With GGA-PBEsol, we obtain for trigonal Ga₃AlAsSb₃ (space group P3m1, trigonal) (under biaxial strain of +2% in the (101̄0) plane, other dimensions fixed) a density of states within about 0.2 eV of the Fermi level of 0.037 states/eV per atom.